Calculated properties

PBEsol gives a two-dimensional (2D) nanosheet of platinum diselenide (+1% uniaxial strain in its plane, at right angles to a shortest lattice vector) an electron affinity of 4.4 eV.